First-principles data

Task: estimate the r²SCAN result for F trapped at a vacancy of N in Ta4N5 (I4/m) (the lowest of the inequivalent N sites) (remark: not checked against measurements; includes the vacancy's move to another kind of site).
Answer: common logarithm of the vacancy content per matrix atom that puts half of the F in F–vacancy complexes at 100 °C -41.6, common logarithm of the vacancy content per matrix atom that puts half of the F in F–vacancy complexes at 400 °C -23.0 and common logarithm of the vacancy content per matrix atom that puts half of the F in F–vacancy complexes at 800 °C -14.4

Q: What does binary-encounter-Bethe (BEB) theory on G0W0 levels//ωB97X-D3(BJ) give for gaseous CCl2I (name: dichloroiodomethyl radical) (remark: not checked against measurements)?
A: The electron ionization (EI) cross-section peak energy is 64 eV.

Q: What does r2SCAN+rVV10 give for the band of the Si-O stretch of OH bonded to Si (mixed with the bend of OH bonded to Si; motion of the slab's own bonds; 6 modes per cell) at the reacting site before the step La-O-H* + HfCl4 → La-O-HfCl3* + HCl (earlier: LaCp3 binds at O-H and loses Cp as CpH, then H2O replaces the grafted group's Cp with OH, releasing CpH (twice)) on hydroxylated (101) face of α-cristobalite SiO2 with 4.9 OH nm⁻² present as single silanols (cell area 1.6 nm²) (remark: not checked against measurements; other bonds also changed, which the equation doesn't show)?
A: The infrared intensity per cell for polarization perpendicular to the surface is 480 km/mol.

Q: What does HSE06 on r2SCAN+rVV10 geometries give for anion-doped polar o-ZrO2 with 3.12% of the anion sites occupied by N and 1.56% of the O sites vacant as charge compensation ((111) film strained -2% biaxially, Zr32O61N2 model cell, polarization reversed uniformly by way of the tetragonal structure) (remark: not checked against measurements)?
A: The polarization switching barrier is 27.5 meV per formula unit.

Task: estimate the harmonic transition-state theory on optB88-vdW//rev-vdW-DF2 result for the reaction CH2C(O)CHC(CH2)O* → CH2C(O)CHC(CH)O* + H* on Ir(100) (remark: the same calculation in rev-vdW-DF2 missed its lab check on barriers).
Answer: log10 of the forward rate constant in s⁻¹ at 200 °C 6.9, log10 of the forward rate constant in s⁻¹ at 300 °C 8.0, log10 of the forward rate constant in s⁻¹ at 400 °C 8.8 and log10 of the backward rate constant in site⁻¹ s⁻¹ at 300 °C and unit coverages 6.9

Q: What does DD-RSH-CAM give for interstitial Pt in InAl3As4 (P-43m) (an ordered alloy)?
A: The nearest-neighbour distance dNN of Pt (neighbour: As), charge +1 is 2.34 angstrom, the nearest-neighbour distance dNN of Pt (neighbour: Al), charge 0 is 2.46 angstrom and the nearest-neighbour distance dNN of Pt (neighbour: Al), charge -1 is 2.43 angstrom.

Q: What does G0W0@ωB97X-D3(BJ)//ωB97X-D3(BJ) give for gaseous GeCl3(NMe2) (name: trichloro(dimethylamino)germane) (remark: not checked against measurements)?
A: The negative of the energy of occupied level 13 relative to vacuum, counted from the highest, degenerate levels grouped is 21.2 eV, the negative of the energy of occupied level 14 relative to vacuum, counted from the highest, degenerate levels grouped is 23.5 eV, the negative of the energy of occupied level 15 relative to vacuum, counted from the highest, degenerate levels grouped is 25.1 eV, the negative of the energy of occupied level 16 relative to vacuum, counted from the highest, degenerate levels grouped is 26.1 eV and the negative of the energy of occupied level 17 relative to vacuum, counted from the highest, degenerate levels grouped is 28.4 eV.

Q: What does PBEsol ΔSCF on r2SCAN+rVV10 geometries give for a C atom (in C4H11NSi; bonded to 2 H and C, and to 3 Mo of the surface) of reacted SiH3(NEt2) (split into C4H11NSi (on Mo) and 2 × H (on Mo)) on uncovered (110) face of molybdenum (coverage = 0.89/nm2) (remark: not checked against measurements; other products may be lower)?
A: The core-level C 1s binding-energy shift (relative to C bonded to 3 H and C in gaseous SiH3(NEt2), after adding the adsorbate-free surface's work function) is -1.13 eV.

Task: estimate the LC-ωPBE-D3(BJ)/SMD//B3LYP-D4 result for the aqueous cleavage of the Sn-O bond of Sn(OH)-OSnOH (a cluster model of SnO) by HF with H3O⁺ (3 further explicit waters, etchant at 1 mol/L, its parts already together, a path on which the metal first binds the new group) (remark: this method missed its lab check; the change with temperature is unreliable; rough, as its top isn't a saddle; the metal has fewer neighbors than in many solids, so may react far more easily than its film; the metal may hold too few waters; ωB97M-V's barriers on metals are below measured ones; forms with a further bridge, which can be much lower, were left out).
Answer: log10 of the pseudo-first-order Eyring rate constant per bond in s⁻¹ at 80 °C and 1 mol/L preassociated etchant 7.1

Q: What does r2SCAN on r2SCAN+rVV10 geometries give for an unsupported 6-cation-layer (001) slab cleaved from ferroelectric o-HfO2 (Pca21) (polar axis c, with 2 × (O added as a peroxide) on each face per 26 Å² cell, faces named by its polarization as cut) (remark: not checked against measurements; the film left that phase as it relaxed, and what it became depends on the search; rough, as the bare film leaves this phase)?
A: The adsorption energy per O atom as peroxide, relative to the bare film and O2 (negative if favorable) is 0.330 eV.

Task: estimate the B3LYP-D4/C-PCM with no outer waters result for [Mo(C6H6O7)(OH)2(H2O)]⁰(aq) (distorted octahedral, triplet, ligand bound by 1 alcohol OH and 2 carboxyl O, protonated at carboxyl O and coordinated alcohol O; ligand, in any protonation state: citrate).
Answer: maximum harmonic frequency ω_max 3789 cm⁻¹

Task: estimate the rev-vdW-DF2 result for the reaction Ru(acac)2(CO)2* → Ru(CH3C(O)CHC(CH2)O)(acac)(CO)2* + H* on Ru(10-15) precovered with 8.9 H per nm² (1.69 nm² cell, acac: acetylacetonate).
Answer: length of the breaking C-H bond in the transition state 1.46 angstrom, modulus of the imaginary harmonic frequency of the transition structure on a rigid slab 905 cm⁻¹, net Bader charge on the adsorbate in the activated complex -1.28 e and ZPE difference between transition state and initial state -0.22 eV